compound; space group; system; method; result
trigonal TaNb2Cr3N6; P31m, no. 157; -; PET-OMat-S (machine-learned potential); "shear modulus (Hill average) 38.83 GPa; Young's modulus (Hill average) 109.3 GPa; highest zone-centre vibration of the computed cell 569.2 cm⁻¹; energy of mixing from NbCrN2 and TaCrN2 in the P3m1 structure -4.267 meV/atom; Poisson's ratio (Hill average) 0.407; longitudinal speed of sound in a polycrystal 5.956 km/s"
orthorhombic Zn3S2Se; Imm2, no. 44; -; PBEsol+D3(BJ); formation energy -0.68 eV per atom
CdI2-type magnesium iodide; -; 2D slab, 4-layer slab; PBE+D3(BJ); electron affinity 2.75 eV
trigonal Al2NP; P3m1, no. 156; (11-20) surface plane, film 5.2 angstroms in thickness; MACE-MPA-0 (machine-learned potential); surface energy 0.82 J/m²